Simulation summary

crystal & symmetry & case & theory & formation energy from the elements [eV/atom] \\
\hline
Al32O & Pm-3m & non-spin-polarized & r²SCAN & -0.1 \\